Relaxed structures from a DFT study of Br on Se's site in Zn4SeS3 (P-43m)

They can include metastable forms and reference structures, such as a clean host or a free molecule. Learned potentials proposed many of the starting structures, and made any amorphous part.

A periodic cell (BrS18Se5Zn24, charge +1), relaxed in r2SCAN:
48
Lattice="-5.4591 -5.4591 5.4591 -5.4591 5.4591 5.4591 -5.4591 0 -10.9182" pbc="T T T"
Zn -6.85 1.395 -6.841
S -8.18 -2.723 -5.477
Se -5.458 -0.002 -5.456
S -8.185 2.734 -5.448
Zn -9.511 1.389 -4.054
Zn -6.85 -1.393 -4.048
Zn -9.398 -3.939 -3.945
S -10.93 -2.726 -2.727
S -8.187 -0.001 -2.731
S -2.734 -0.008 -2.737
S -10.904 2.735 -2.732
Zn -6.854 -4.049 -1.4
Zn -9.507 -1.394 -1.393
Zn -4.083 -1.389 -1.404
Zn -12.295 1.393 -1.393
Zn -6.866 1.409 -1.407
Zn -9.516 4.064 -1.381
S -8.188 -2.733 -0.002
Se -10.906 0.002 0
Se -5.471 0.005 -0.006
S -8.185 2.732 -0.002
Zn -9.526 -4.047 1.393
Zn -12.293 -1.39 1.4
Zn -6.868 -1.392 1.389
Zn -9.512 1.41 1.4
Zn -4.08 1.393 1.388
Zn -6.86 4.066 1.379
Zn -1.514 -1.508 1.508
S -10.917 -2.728 2.73
S -5.448 -2.726 2.723
S -13.644 -0.012 2.731
S -8.191 0 2.724
S -2.733 0.016 2.732
S -10.916 2.729 2.727
S -5.472 2.731 2.726
Zn -6.977 -3.944 3.941
Zn -9.523 -1.392 4.046
Zn -4.068 -1.387 4.066
Zn -6.866 1.387 4.052
Se -10.919 0 5.447
S -8.194 2.731 5.441
S -8.193 -2.725 5.47
Se -5.456 0.012 5.457
Br -5.457 5.458 5.458
Zn -6.847 -1.387 6.847
Zn -9.529 1.393 6.841
S -8.183 0.015 8.183
Zn -9.408 -1.506 9.406

A periodic cell (BrS18Se5Zn24, charge -1), relaxed in r2SCAN:
48
Lattice="-5.4591 -5.4591 5.4591 -5.4591 5.4591 5.4591 -5.4591 0 -10.9182" pbc="T T T"
Zn -6.936 -1.462 -9.416
Zn -9.505 -1.406 -6.867
Zn -6.847 1.346 -6.814
S -8.178 -2.771 -5.619
S -8.196 2.739 -5.494
Se -5.527 -0.075 -5.371
Se -10.9 -0.001 -5.45
Zn -9.512 1.467 -4.061
Zn -4.096 1.351 -4.039
Zn -7.017 -1.576 -3.863
Zn -8.836 -3.366 -3.381
S -11.088 -2.773 -2.751
S -2.696 -0.004 -2.704
S -8.174 0.164 -2.724
S -10.935 2.731 -2.726
Zn -7.075 -3.819 -1.618
Zn -9.325 -1.583 -1.579
Zn -4.006 -1.387 -1.367
Zn -12.276 1.334 -1.4
Zn -6.856 1.498 -1.401
Zn -9.545 4.059 -1.35
Se -10.83 -0.08 -0.079
Br -16.364 0.002 0.01
Se -5.479 -0.003 -0.012
S -8.176 2.747 0.04
S -8.193 -2.735 0.17
Zn -12.276 -1.396 1.361
Zn -6.857 -1.382 1.449
Zn -9.502 1.354 1.359
Zn -4.085 1.402 1.368
Zn -6.831 4.117 1.355
S -10.881 -2.711 2.73
S -5.448 -2.735 2.737
S -13.674 -0.174 2.704
S -2.76 0.021 2.708
S -10.74 2.731 2.738
S -5.469 2.748 2.712
S -8.162 0.022 2.76
Zn -6.923 -3.981 4
Zn -9.559 -1.333 4.063
Zn -6.836 1.405 4.074
S -8.224 -2.713 5.432
Se -11.007 0.09 5.365
S -8.166 2.722 5.489
Zn -6.886 -1.404 6.847
Zn -9.583 1.369 6.81
S -8.219 0.016 8.142
Zn -9.432 -1.463 9.417

A periodic cell (BrS18Se5Zn24, charge -3), relaxed in r2SCAN:
48
Lattice="-5.4591 -5.4591 5.4591 -5.4591 5.4591 5.4591 -5.4591 0 -10.9182" pbc="T T T"
S -8.182 -0.088 -8.156
Zn -9.573 -1.369 -6.794
Zn -6.831 1.312 -6.828
S -8.17 -2.698 -5.528
S -8.218 2.632 -5.46
Se -5.441 -0.067 -5.392
Zn -9.571 1.349 -4.085
Zn -12.357 4.002 -4.014
Zn -6.927 -1.518 -3.891
Zn -8.808 -3.414 -3.358
S -2.719 0.001 -2.757
S -5.493 2.728 -2.759
S -10.983 -2.788 -2.707
S -8.153 0.109 -2.697
S -10.916 2.714 -2.75
Zn -7.121 -3.689 -1.645
Zn -9.313 -1.586 -1.516
Zn -12.31 1.411 -1.392
Zn -9.529 4.027 -1.41
Zn -4.024 -1.288 -1.32
Zn -6.8 1.418 -1.343
Se -10.877 -0.051 -0.068
Br -0.048 0.032 0.003
S -8.201 2.713 -0.017
Se -5.35 0.137 0.112
S -8.167 -2.654 0.246
Zn -12.333 -1.454 1.307
Zn -6.883 4.095 1.323
Zn -9.54 -4.062 1.44
Zn -9.516 1.381 1.362
Zn -6.8 -1.26 1.456
Zn -3.706 1.789 1.662
S -5.431 -2.678 2.703
S -13.662 -0.225 2.673
S -8.214 0.052 2.748
S -5.723 2.749 2.759
S -10.702 2.796 2.753
Zn -3.539 3.477 3.419
Zn -6.854 -4.019 3.902
Zn -9.628 -1.316 3.984
Zn -6.883 1.369 4.147
S -8.219 -2.709 5.143
Se -11.041 0.108 5.347
S -8.208 2.758 5.476
Se -5.582 -0.106 5.574
Zn -9.595 1.418 6.786
Zn -7.285 -1.732 7.105
S -8.281 0.212 8.21

A periodic cell (BrS18Se5Zn24, charge -2, atomic moments summing to 0.5 μB), relaxed in r2SCAN:
48
Lattice="-5.4591 -5.4591 5.4591 -5.4591 5.4591 5.4591 -5.4591 0 -10.9182" pbc="T T T"
Zn -9.45 -1.393 -6.855
Zn -6.843 1.359 -6.834
S -8.125 -2.756 -5.594
S -8.197 2.732 -5.503
Se -10.895 -0.007 -5.448
Se -5.498 -0.046 -5.397
Zn -9.509 1.466 -4.066
Zn -4.056 1.354 -3.995
Zn -12.325 4.037 -4.012
Zn -6.973 -1.54 -3.897
Zn -8.84 -3.403 -3.417
S -11.082 -2.772 -2.773
S -2.719 -0.092 -2.701
S -8.154 0.162 -2.741
S -10.93 2.724 -2.726
Zn -9.253 -1.645 -1.656
Zn -7.093 -3.832 -1.622
Zn -12.259 1.32 -1.395
Zn -6.833 1.476 -1.382
Zn -9.539 4.057 -1.368
Zn -4.031 -1.413 -1.337
Se -10.805 -0.103 -0.095
Se -5.512 -0.036 0.031
S -8.176 2.743 0.02
S -8.194 -2.738 0.146
Zn -12.267 -1.412 1.338
Zn -9.514 1.37 1.347
Zn -4.098 1.38 1.397
Zn -6.825 4.098 1.362
Zn -6.903 -1.462 1.566
S -10.905 -2.714 2.731
S -5.311 -2.728 2.741
S -13.664 -0.186 2.681
S -2.722 0.014 2.704
S -10.774 2.724 2.738
S -5.467 2.74 2.728
S -8.182 0.08 2.769
Zn -7.425 -3.456 3.484
Zn -9.535 -1.353 4.063
Zn -6.837 1.424 4.082
Br -5.472 -5.451 5.439
Se -11.005 0.09 5.37
S -8.275 -2.687 5.532
S -8.15 2.721 5.5
Zn -9.542 1.352 6.811
Zn -6.901 -1.396 6.866
S -8.214 0.005 8.183
Zn -9.495 -1.427 9.478

A periodic cell (BrS18Se5Zn24, atomic moments summing to 0.5 μB), relaxed in r2SCAN with forces of up to 0.11 eV/Å left:
48
Lattice="-5.4591 -5.4591 5.4591 -5.4591 5.4591 5.4591 -5.4591 0 -10.9182" pbc="T T T"
Zn -6.918 1.467 -6.89
S -8.187 -2.714 -5.451
Se -5.485 0.031 -5.488
S -8.184 2.721 -5.361
Zn -6.848 -1.372 -4.06
Zn -9.437 -3.987 -3.985
Zn -12.359 -1.418 -4.015
Zn -9.523 1.367 -4.041
S -10.887 -2.722 -2.727
S -5.46 -2.719 -2.739
S -8.178 -0.005 -2.712
S -2.744 0.004 -2.749
S -10.887 2.748 -2.736
S -5.454 2.727 -2.72
Zn -6.849 -4.042 -1.399
Zn -9.497 -1.398 -1.386
Zn -4.087 -1.372 -1.412
Zn -12.304 1.447 -1.396
Zn -6.854 1.4 -1.391
Zn -9.525 4.087 -1.386
S -8.18 -2.73 0.009
Se -10.92 0.008 -0.009
Se -5.437 0.028 0.019
S -8.204 2.734 -0.019
Zn -9.539 -4.052 1.384
Zn -12.293 -1.388 1.42
Zn -6.86 -1.375 1.387
Zn -9.521 1.409 1.394
Zn -4.034 1.462 1.446
Zn -6.885 4.071 1.368
S -5.469 -2.715 2.726
S -13.637 0.003 2.738
S -8.205 -0.003 2.716
S -2.738 -0.021 2.733
S -5.559 2.721 2.712
Zn -6.933 -3.991 3.969
Zn -9.521 -1.395 4.047
Zn -4.071 -1.399 4.07
Zn -6.875 1.37 4.061
S -8.182 -2.726 5.428
S -8.196 2.748 5.415
Se -10.913 0.01 5.455
Se -5.477 -0.016 5.474
Zn -9.526 1.448 6.841
Zn -6.961 3.95 6.947
S -8.173 0.112 8.167
Zn -8.975 -1.931 8.97
Br -10.907 -0.01 10.905

A periodic cell (BrS18Se5Zn24, atomic moments summing to 0.4 μB), relaxed in r2SCAN with forces of up to 0.15 eV/Å left:
48
Lattice="-5.4591 -5.4591 5.4591 -5.4591 5.4591 5.4591 -5.4591 0 -10.9182" pbc="T T T"
Zn -9.254 3.787 -7.12
Zn -6.882 1.468 -6.872
Se -5.478 0.024 -5.475
S -8.195 -2.719 -5.448
S -8.172 2.733 -5.385
Zn -6.853 -1.387 -4.059
Zn -9.443 -3.993 -3.986
Zn -9.504 1.364 -4.048
S -10.899 -2.716 -2.736
S -5.463 -2.727 -2.746
S -8.172 -0.008 -2.715
S -2.742 0.009 -2.745
S -10.837 2.731 -2.72
Zn -6.843 -4.046 -1.393
Zn -9.507 -1.39 -1.389
Zn -4.092 -1.374 -1.428
Zn -6.854 1.403 -1.392
Zn -12.329 1.467 -1.432
Zn -9.499 4.088 -1.372
S -8.189 -2.73 -0.003
Se -10.933 0.021 -0.025
Se -5.445 0.018 0.016
S -8.186 2.734 0.001
Zn -9.533 -4.045 1.39
Zn -12.285 -1.372 1.421
Zn -6.87 -1.39 1.385
Zn -9.524 1.402 1.388
Zn -4.05 1.463 1.421
Zn -6.872 4.091 1.37
S -10.915 -2.726 2.74
S -5.477 -2.718 2.73
S -13.634 0.008 2.74
S -8.204 -0.008 2.709
S -2.743 0.053 2.743
S -5.531 2.734 2.715
Zn -6.933 -3.992 3.982
Zn -4.044 -1.408 4.038
Zn -6.869 1.363 4.041
Zn -9.525 -1.386 4.054
S -8.182 -2.717 5.442
S -8.202 2.731 5.372
Se -10.895 0.027 5.471
Se -5.456 -0.011 5.455
Br -5.462 5.425 5.461
Zn -6.869 -1.405 6.87
Zn -9.487 1.472 6.871
Zn -7.145 3.764 7.139
S -8.175 0.044 8.171

A periodic cell (BrS36Se11Zn48, charge +1), relaxed in r2SCAN:
96
Lattice="5.4591 10.9182 5.4591 5.4591 5.4591 -10.9182 -5.4591 10.9182 -5.4591" pbc="T T T"
S 0.012 13.65 -13.643
Zn 1.398 14.984 -12.285
S 2.724 8.193 -10.905
Se 0.003 10.916 -10.911
S 2.73 13.644 -10.916
Se 0.001 16.377 -10.903
S 2.726 19.103 -10.921
Zn 4.062 9.546 -9.518
Zn 1.405 12.32 -9.509
Zn -1.407 14.973 -9.518
Zn 4.052 14.98 -9.521
Zn 1.407 17.781 -9.507
Zn 4.047 20.431 -9.525
S 2.733 5.472 -8.185
S 5.451 8.19 -8.187
S -2.726 10.93 -8.184
S 2.732 10.921 -8.184
S -0.001 13.65 -8.188
S 5.455 13.649 -8.189
S 2.729 16.378 -8.189
S 5.452 19.107 -8.191
S 2.732 21.836 -8.188
Zn 9.387 17.899 -6.988
Zn 1.401 9.514 -6.866
Zn 4.057 12.325 -6.851
Zn 1.397 14.984 -6.862
Zn 6.824 14.981 -6.858
Zn 4.047 17.781 -6.864
Zn 1.392 20.432 -6.873
Zn 6.839 20.441 -6.87
Zn 4.07 6.857 -6.827
Zn 6.86 9.528 -6.846
Zn -1.367 12.316 -6.848
Zn 4.059 23.217 -6.849
Se 0.007 5.456 -5.455
S 2.729 8.19 -5.46
Se 0.016 10.917 -5.459
Se 5.46 10.922 -5.46
S -2.728 13.65 -5.468
S 8.184 13.642 -5.476
S 2.721 13.651 -5.462
Se 0 16.381 -5.458
Se 5.445 16.381 -5.459
S 2.721 19.111 -5.462
S -2.725 8.191 -5.446
Zn 1.41 6.86 -4.053
Zn -1.366 9.525 -4.061
Zn 4.056 9.524 -4.063
Zn 1.412 12.322 -4.052
Zn -1.387 14.987 -4.059
Zn 4.045 14.973 -4.067
Zn 1.411 17.765 -4.064
Zn 6.83 17.769 -4.058
Zn 4.058 20.427 -4.075
Zn 6.852 12.304 -4.049
Zn -3.932 12.435 -3.932
Zn 9.396 14.854 -3.947
S 0.011 2.732 -2.734
S -2.728 5.457 -2.727
S 2.735 5.461 -2.727
S 0.003 8.186 -2.729
S 5.455 8.192 -2.738
S -2.72 10.908 -2.719
S 2.73 10.919 -2.73
S -0.002 13.644 -2.732
S 5.456 13.652 -2.738
S -2.73 16.373 -2.73
S 2.73 16.377 -2.726
S -0.017 19.102 -2.733
S 5.451 19.106 -2.727
Zn 1.51 20.314 -1.52
Zn 1.399 4.086 -1.398
Zn -1.397 6.862 -1.398
Zn 4.067 6.865 -1.401
Zn 1.398 9.522 -1.407
Zn -1.378 12.324 -1.378
Zn 4.055 12.322 -1.411
Zn 1.394 14.972 -1.411
Zn 6.843 14.968 -1.401
Zn -1.394 17.74 -1.393
Zn 4.069 17.758 -1.399
Se 0.005 5.469 0.005
S 2.729 8.19 -0.003
Se 0.005 10.913 0.005
Se 5.46 10.922 -0.014
S 2.726 13.647 -0.006
S 8.19 13.647 -0.007
Se 0.004 16.364 0.003
Zn 1.411 6.868 1.411
Zn 4.061 9.522 1.365
Zn 1.389 12.328 1.39
Zn 6.86 12.31 1.373
Zn 4.048 14.982 1.38
Zn 1.398 17.753 1.398
S 2.723 10.904 2.723
Br 5.455 10.922 5.456

A periodic cell (BrS36Se11Zn48, charge -1), relaxed in r2SCAN:
96
Lattice="5.4591 10.9182 5.4591 5.4591 5.4591 -10.9182 -5.4591 10.9182 -5.4591" pbc="T T T"
Br 0.001 16.368 -16.371
S 2.732 10.927 -13.641
Zn 1.598 20.243 -12.496
Zn 4.075 12.329 -12.301
Zn 1.401 14.947 -12.295
Zn 4.064 23.282 -12.306
Se 0.001 10.92 -10.917
S 2.734 13.635 -10.898
Se 0.002 16.372 -10.91
S 2.722 19.112 -10.744
Zn 4.073 15.031 -9.551
Zn 6.795 17.74 -9.577
Zn 4.037 9.52 -9.521
Zn 1.411 12.323 -9.501
Zn -1.391 14.992 -9.503
Zn 1.382 17.755 -9.456
Zn 4.062 20.455 -9.463
Zn 6.845 23.224 -9.526
S 5.295 8.149 -8.203
S 0.012 8.197 -8.195
S 2.728 10.927 -8.187
S 8.192 11.072 -8.182
S 0.013 13.653 -8.198
S 5.441 13.679 -8.203
S 2.712 16.35 -8.16
S 5.469 19.098 -8.18
S 2.707 21.856 -8.167
S 5.439 24.545 -8.182
Zn 1.415 9.532 -6.85
Zn -1.372 12.301 -6.89
Zn 4.113 12.289 -6.857
Zn 6.842 14.973 -6.869
Zn 4.04 17.77 -6.878
Zn 9.437 17.818 -6.937
Zn 1.386 20.423 -6.867
Zn 6.85 20.435 -6.873
Zn 4.025 6.845 -6.829
Zn 1.374 14.976 -6.808
Zn 4.03 23.231 -6.839
S -2.742 13.609 -5.618
Se 0.005 5.458 -5.455
Se 5.532 10.834 -5.544
Se 0.01 10.912 -5.455
S 2.762 13.624 -5.482
Se 5.445 16.372 -5.464
S 2.717 19.091 -5.468
S 8.176 19.093 -5.479
S 2.72 2.739 -5.441
S 2.717 8.196 -5.442
S 8.17 13.662 -5.446
Se -0.087 16.292 -5.389
Zn -1.381 9.481 -4.066
Zn 4.112 9.52 -4.084
Zn 1.461 12.295 -4.072
Zn 6.81 12.268 -4.097
Zn 4.042 14.963 -4.067
Zn 1.353 17.729 -4.104
Zn 6.841 17.771 -4.078
Zn 4.057 20.416 -4.081
Zn 1.417 6.863 -4.045
Zn 9.43 14.9 -3.965
Zn -1.576 14.789 -3.862
Zn -3.386 12.988 -3.385
S -2.76 10.744 -2.763
S 2.732 21.829 -2.756
S 2.728 5.464 -2.729
S 0.017 8.175 -2.726
S 5.435 8.167 -2.693
S 2.757 10.888 -2.745
S 5.448 13.633 -2.741
S 0.174 13.657 -2.734
S 2.744 16.4 -2.748
S 8.161 16.372 -2.726
S 0.007 19.117 -2.741
Zn -1.608 12.556 -1.609
Zn 1.488 20.362 -1.486
Zn 1.396 4.056 -1.419
Zn 1.363 9.568 -1.389
Zn 4.035 12.313 -1.417
Zn 1.459 14.99 -1.386
Zn 6.839 14.956 -1.403
Zn 4.076 17.768 -1.425
Zn 4.058 6.829 -1.347
Se -0.102 11 -0.102
Se 0.004 5.454 0.005
S 2.713 8.22 -0.017
Se 5.445 10.92 -0.011
S 2.738 13.634 0.021
Se -0.006 16.375 -0.006
S 2.729 19.084 -0.021
Zn 1.387 6.91 1.389
Zn 4.051 9.511 1.384
Zn 6.838 12.31 1.385
Zn 4.048 14.983 1.397
S 2.708 10.908 2.706
S 5.438 13.635 2.72

A periodic cell (BrS18Se5Zn24, charge -1), relaxed in r2SCAN with forces of up to 0.13 eV/Å left:
48
Lattice="-5.4591 -5.4591 5.4591 -5.4591 5.4591 5.4591 -5.4591 0 -10.9182" pbc="T T T"
Zn -7.498 -2.033 -8.859
S -8.173 0.158 -8.199
Zn -9.441 3.868 -6.919
Zn -6.851 1.444 -6.835
Se -5.464 -0.019 -5.457
Br -10.9 5.439 -5.461
S -8.165 2.717 -5.387
S -8.211 -2.745 -5.33
Zn -9.519 1.327 -4.072
Zn -6.851 -1.408 -4.017
Zn -9.438 -4.037 -3.913
S -2.758 -0.021 -2.761
S -10.896 -2.735 -2.715
S -13.638 -0.192 -2.733
S -8.17 -0.013 -2.705
S -10.75 2.735 -2.744
Zn -12.558 1.606 -1.638
Zn -9.552 -1.352 -1.367
Zn -4.07 -1.426 -1.426
Zn -6.856 1.403 -1.391
Zn -9.468 4.037 -1.367
Zn -6.801 -4.083 -1.339
Se -11.009 0.089 -0.093
S -8.22 -2.737 -0.027
Se -5.451 -0.012 -0.001
S -8.15 2.727 0.04
Zn -9.537 -4.048 1.393
Zn -6.916 -1.399 1.368
Zn -12.262 -1.35 1.382
Zn -9.557 1.372 1.357
Zn -4.08 1.446 1.398
Zn -6.807 4.107 1.367
S -10.919 -2.716 2.738
S -5.594 -2.738 2.726
S -8.227 -0.013 2.695
S -10.92 2.704 2.726
S -5.506 2.715 2.73
S -13.596 -0.019 2.782
Zn -3.902 -1.568 3.892
Zn -6.992 -4.023 3.985
Zn -6.851 1.32 4.046
Zn -9.564 -1.345 4.082
S -8.135 2.744 5.296
S -8.214 -2.729 5.433
Se -5.386 -0.084 5.383
Se -10.814 0.096 5.566
Zn -6.803 -1.441 6.8
Zn -9.248 1.635 7.123

A periodic cell (BrS18Se5Zn24, charge +1), relaxed in HSE06:
48
Lattice="-5.4591 -5.4591 5.4591 -5.4591 5.4591 5.4591 -5.4591 0 -10.9182" pbc="T T T"
Zn -6.85 1.395 -6.841
S -8.18 -2.723 -5.477
Se -5.458 -0.002 -5.456
S -8.185 2.734 -5.448
Zn -9.511 1.389 -4.054
Zn -6.85 -1.393 -4.048
Zn -9.398 -3.939 -3.945
S -10.93 -2.726 -2.727
S -8.187 -0.001 -2.731
S -2.734 -0.008 -2.737
S -10.904 2.735 -2.732
Zn -6.854 -4.049 -1.4
Zn -9.507 -1.394 -1.393
Zn -4.083 -1.389 -1.404
Zn -12.295 1.393 -1.393
Zn -6.866 1.409 -1.407
Zn -9.516 4.064 -1.381
S -8.188 -2.733 -0.002
Se -10.906 0.002 0
Se -5.471 0.005 -0.006
S -8.185 2.732 -0.002
Zn -9.526 -4.047 1.393
Zn -12.293 -1.39 1.4
Zn -6.868 -1.392 1.389
Zn -9.512 1.41 1.4
Zn -4.08 1.393 1.388
Zn -6.86 4.066 1.379
Zn -1.514 -1.508 1.508
S -10.917 -2.728 2.73
S -5.448 -2.726 2.723
S -13.644 -0.012 2.731
S -8.191 0 2.724
S -2.733 0.016 2.732
S -10.916 2.729 2.727
S -5.472 2.731 2.726
Zn -6.977 -3.944 3.941
Zn -9.523 -1.392 4.046
Zn -4.068 -1.387 4.066
Zn -6.866 1.387 4.052
Se -10.919 0 5.447
S -8.194 2.731 5.441
S -8.193 -2.725 5.47
Se -5.456 0.012 5.457
Br -5.457 5.458 5.458
Zn -6.847 -1.387 6.847
Zn -9.529 1.393 6.841
S -8.183 0.015 8.183
Zn -9.408 -1.506 9.406

A periodic cell (BrS18Se5Zn24, net moment 1 μB), relaxed in HSE06:
48
Lattice="-5.4591 -5.4591 5.4591 -5.4591 5.4591 5.4591 -5.4591 0 -10.9182" pbc="T T T"
Zn -6.922 1.468 -6.894
S -8.184 -2.714 -5.452
Se -5.489 0.033 -5.492
S -8.189 2.724 -5.353
Zn -6.847 -1.367 -4.062
Zn -9.437 -3.996 -3.997
Zn -12.367 -1.423 -4.005
Zn -9.533 1.364 -4.045
S -2.745 0.004 -2.751
S -10.874 -2.728 -2.73
S -5.46 -2.718 -2.741
S -8.179 -0.001 -2.712
S -10.89 2.748 -2.732
S -5.457 2.729 -2.723
Zn -6.846 -4.043 -1.394
Zn -9.499 -1.394 -1.384
Zn -4.088 -1.369 -1.409
Zn -12.299 1.441 -1.391
Zn -6.85 1.4 -1.387
Zn -9.527 4.092 -1.388
S -8.178 -2.727 0.01
Se -10.918 0.009 -0.006
Se -5.434 0.029 0.023
S -8.206 2.738 -0.021
Zn -9.544 -4.053 1.38
Zn -12.294 -1.384 1.416
Zn -6.857 -1.37 1.388
Zn -9.519 1.408 1.392
Zn -6.882 4.074 1.367
Zn -4.03 1.463 1.451
S -5.468 -2.716 2.726
S -13.636 0.008 2.736
S -8.204 0 2.721
S -2.733 -0.039 2.728
S -5.566 2.726 2.717
Zn -6.927 -4 3.971
Zn -9.524 -1.394 4.047
Zn -4.078 -1.397 4.076
Zn -6.87 1.368 4.07
S -8.18 -2.729 5.419
S -8.197 2.749 5.417
Se -10.913 0.008 5.454
Se -5.485 -0.024 5.482
Zn -9.531 1.444 6.835
Zn -6.942 3.956 6.93
S -8.179 0.124 8.172
Zn -8.979 -1.927 8.975
Br -10.896 -0.02 10.89

A periodic cell (BrS18Se5Zn24, charge -1), relaxed in HSE06 with forces of up to 0.10 eV/Å left:
48
Lattice="-5.4591 -5.4591 5.4591 -5.4591 5.4591 5.4591 -5.4591 0 -10.9182" pbc="T T T"
Zn -6.923 -1.453 -9.423
Zn -9.51 -1.395 -6.86
Zn -6.842 1.343 -6.809
S -8.164 -2.761 -5.625
S -8.195 2.74 -5.494
Br -10.904 -5.443 -5.446
Se -5.545 -0.098 -5.368
Se -10.9 0.007 -5.443
Zn -9.518 1.474 -4.06
Zn -4.109 1.335 -4.044
Zn -7.026 -1.579 -3.846
Zn -8.865 -3.397 -3.418
S -11.085 -2.766 -2.749
S -2.698 -0.005 -2.704
S -8.175 0.175 -2.72
S -10.935 2.74 -2.72
Zn -7.089 -3.804 -1.622
Zn -9.306 -1.591 -1.586
Zn -4.012 -1.389 -1.369
Zn -12.263 1.324 -1.398
Zn -6.85 1.509 -1.396
Zn -9.542 4.06 -1.343
Se -10.814 -0.102 -0.09
Se -5.478 0.005 -0.018
S -8.178 2.746 0.049
S -8.199 -2.736 0.182
Zn -12.268 -1.399 1.36
Zn -6.847 -1.381 1.448
Zn -9.503 1.34 1.356
Zn -4.082 1.399 1.371
Zn -6.827 4.123 1.352
S -10.873 -2.712 2.727
S -5.439 -2.736 2.738
S -13.669 -0.174 2.705
S -2.752 0.018 2.713
S -10.742 2.723 2.734
S -5.471 2.746 2.712
S -8.163 0.013 2.763
Zn -6.919 -3.98 4.003
Zn -9.567 -1.331 4.071
Zn -6.838 1.403 4.076
Se -11.024 0.109 5.35
S -8.223 -2.713 5.435
S -8.163 2.728 5.487
Zn -6.884 -1.397 6.843
Zn -9.582 1.367 6.8
S -8.222 0.016 8.148
Zn -9.445 -1.457 9.428

A periodic cell (BrS18Se5Zn24, charge -3), relaxed in HSE06:
48
Lattice="-5.4591 -5.4591 5.4591 -5.4591 5.4591 5.4591 -5.4591 0 -10.9182" pbc="T T T"
S -8.189 -0.093 -8.155
Zn -9.576 -1.362 -6.777
Zn -6.837 1.311 -6.834
S -8.156 -2.687 -5.523
S -8.21 2.635 -5.457
Se -5.467 -0.08 -5.392
Zn -9.583 1.346 -4.099
Zn -12.347 4.014 -4.017
Zn -6.932 -1.513 -3.874
Zn -8.837 -3.441 -3.388
S -2.724 0.006 -2.761
S -10.92 2.709 -2.751
S -5.494 2.728 -2.763
S -10.987 -2.778 -2.704
S -8.167 0.119 -2.7
Zn -7.128 -3.674 -1.651
Zn -9.304 -1.592 -1.522
Zn -12.301 1.406 -1.383
Zn -9.539 4.027 -1.406
Zn -4.015 -1.29 -1.315
Zn -6.793 1.413 -1.342
Se -10.855 -0.056 -0.078
S -8.197 2.716 -0.022
Se -5.323 0.151 0.122
S -8.165 -2.652 0.251
Zn -12.323 -1.442 1.298
Zn -6.881 4.093 1.327
Zn -9.55 -4.069 1.426
Zn -9.513 1.382 1.359
Zn -6.783 -1.257 1.455
Zn -3.701 1.786 1.651
S -5.426 -2.675 2.715
S -13.656 -0.224 2.682
S -8.214 0.044 2.746
S -5.714 2.741 2.758
S -10.699 2.798 2.753
Zn -3.552 3.491 3.435
Zn -6.838 -4.038 3.912
Zn -9.64 -1.309 3.989
Zn -6.886 1.363 4.15
S -8.214 -2.706 5.129
Se -11.069 0.123 5.339
Br -5.485 -5.427 5.471
S -8.205 2.753 5.49
Se -5.609 -0.118 5.585
Zn -9.605 1.412 6.788
Zn -7.289 -1.739 7.097
S -8.266 0.21 8.2

A periodic cell (BrS18Se5Zn24, charge -2, net moment 1 μB), relaxed in HSE06:
48
Lattice="-5.4591 -5.4591 5.4591 -5.4591 5.4591 5.4591 -5.4591 0 -10.9182" pbc="T T T"
Zn -6.863 -1.411 -9.472
Zn -9.459 -1.39 -6.852
Zn -6.836 1.358 -6.829
S -8.117 -2.751 -5.6
Se -10.906 -0.003 -5.453
S -8.199 2.73 -5.506
Se -5.509 -0.056 -5.382
Zn -9.518 1.464 -4.071
Zn -4.062 1.349 -3.998
Zn -6.98 -1.539 -3.888
Zn -8.859 -3.429 -3.446
S -11.072 -2.768 -2.766
S -2.72 -0.089 -2.702
S -8.159 0.169 -2.74
S -10.928 2.731 -2.726
Zn -9.233 -1.653 -1.656
Zn -7.097 -3.823 -1.622
Zn -12.249 1.315 -1.396
Zn -6.832 1.471 -1.374
Zn -9.541 4.06 -1.359
Zn -4.032 -1.41 -1.334
Se -10.784 -0.11 -0.103
Se -5.512 -0.039 0.033
S -8.178 2.742 0.024
S -8.191 -2.744 0.157
Zn -12.262 -1.41 1.33
Zn -9.511 1.363 1.351
Zn -4.096 1.371 1.399
Zn -6.822 4.107 1.355
Zn -6.899 -1.462 1.565
S -10.912 -2.721 2.727
S -5.314 -2.729 2.742
S -13.657 -0.186 2.687
S -2.721 0.014 2.715
S -10.774 2.725 2.736
S -5.459 2.749 2.721
S -8.177 0.072 2.776
Zn -7.419 -3.463 3.497
Zn -9.544 -1.358 4.058
Zn -6.836 1.436 4.076
Br -5.478 -5.444 5.437
Se -11.015 0.099 5.355
S -8.281 -2.686 5.534
S -8.15 2.723 5.505
Zn -9.552 1.351 6.805
Zn -6.895 -1.399 6.864
S -8.21 0.01 8.176
Zn -9.496 -1.413 9.481

A periodic cell (BrS18Se5Zn24, charge +1), relaxed in DD-RSH-CAM:
48
Lattice="-5.4591 -5.4591 5.4591 -5.4591 5.4591 5.4591 -5.4591 0 -10.9182" pbc="T T T"
Zn -6.847 1.393 -6.839
S -8.19 -2.73 -5.478
Se -5.458 0 -5.455
S -8.186 2.737 -5.449
Zn -6.853 -1.391 -4.058
Zn -9.515 1.387 -4.061
Zn -9.419 -3.958 -3.963
S -10.932 -2.728 -2.733
S -8.191 -0.002 -2.733
S -2.727 -0.011 -2.727
S -10.905 2.736 -2.735
S -5.455 2.726 -2.731
Zn -14.879 -1.489 -1.497
Zn -6.85 -4.058 -1.395
Zn -9.514 -1.392 -1.391
Zn -4.086 -1.394 -1.403
Zn -12.292 1.392 -1.39
Zn -6.863 1.404 -1.404
Zn -9.518 4.07 -1.383
S -8.188 -2.735 -0.004
Se -10.907 0.004 0.002
Se -5.467 0.001 -0.005
S -8.191 2.73 -0.004
Zn -9.523 -4.057 1.393
Zn -12.291 -1.39 1.399
Zn -6.862 -1.394 1.387
Zn -9.512 1.403 1.403
Zn -4.087 1.395 1.385
Zn -6.861 4.066 1.376
Zn -1.496 -1.49 1.495
S -5.442 -2.727 2.729
S -13.647 -0.007 2.723
S -8.183 -0.006 2.73
S -2.731 0.021 2.724
S -10.923 2.727 2.723
S -5.471 2.741 2.731
Zn -6.96 -3.956 3.957
Zn -9.525 -1.393 4.053
Zn -4.068 -1.378 4.068
Zn -6.863 1.389 4.055
S -8.186 2.74 5.446
Br -5.46 -5.456 5.454
S -8.187 -2.727 5.474
Se -10.917 -0.005 5.453
Se -5.461 0.012 5.456
Zn -6.848 -1.379 6.848
Zn -9.531 1.395 6.832
S -8.19 0.022 8.185
